Computed values

Task: estimate the r2SCAN meta-GGA result for aluminum in an interstitial position (Al(i)) in β-silicon nitride in #176 (in the q = +3 charge state).
Answer: Al–N distance to the 6 nearest N neighbors 2.27 Å and Al–N bond-stretching stiffness for each of the 6 N atoms closest to Al -1.8 eV/Å²